Compound & Symmetry & Case & Theory & Result \\
\hline
ordered Si0.5Sn0.5 & F-43m & - & PBEsol & 50th-percentile optical transition energy 2.941 eV; ΔE (vs. P3m1 phase) -7.69 meV/atom \\
HfPtS3Te & P3m1 & uniaxial strain ε = +3% along [0001] & rev-vdW-DF2 & 50th-percentile optical transition energy 2.624 eV; strain energy 1.476 meV/atom; uniaxial stress (+ tensile, − compressive) 0.759 GPa \\
scheelite-type LuVO4 & - & uniaxial strain ε = +1% along [110] & r²SCAN & 50th-percentile optical transition energy 6.844 eV; strain energy 0.532 meV/atom; uniaxial stress (+ tensile, − compressive) 1.764 GPa \\
Al4CO4 & Cmc21 & - & PBEsol & 50th-percentile optical transition energy 8.780 eV \\
NaBrF2 & R-3m & (0001)-plane biaxial strain: -1.2% & PBEsol & 50th-percentile optical transition energy 7.806 eV; strain energy 1.089 meV/atom; average in-plane stress (σxx + σyy)/2 (tensile > 0) -0.504 GPa \\
BaAgAsO4 & P-42c & on the lattice of BaAgPO4 & r²SCAN & 50th-percentile optical transition energy 9.727 eV \\
Ag3SnF7 & R3m & - & BEEF-vdW & 50th-percentile optical transition energy 8.842 eV \\
orthorhombic CdTiO3 & Pnma & uniaxial strain ε = +1.6% along [001] & mBJ & 50th-percentile optical transition energy 6.114 eV \\
CaCdMo2O8 & I-4 & same cell size and shape as SrCaMo2O8 & SCAN & 50th-percentile optical transition energy 7.402 eV \\
Mg4ZnHgAs4 & P3m1 & -4.5% uniaxial deformation along [0001], cell otherwise fixed & TASK & 50th-percentile optical transition energy 4.685 eV \\
anatase TiO2 & - & -1.5% uniaxial deformation along [100], cell otherwise fixed & HSE06+BSE & 50th-percentile optical transition energy 5.971 eV \\
BiSeBr & P21/m & same cell size and shape as BiSeI & MVS & 50th-percentile optical transition energy 5.100 eV \\
thortveitite-type In2Si2O7 & - & at 10 GPa & G0W0+BSE & 50th-percentile optical transition energy 11.21 eV \\
InNbP2O8 & C2/m & at 6 GPa & r²SCAN & 50th-percentile optical transition energy 5.075 eV \\
Kr & Fm-3m & - & BEEF-vdW & 50th-percentile optical transition energy 12.54 eV \\
BaZrSnO5 & C2/c & - & r²SCAN & 50th-percentile optical transition energy 8.907 eV \\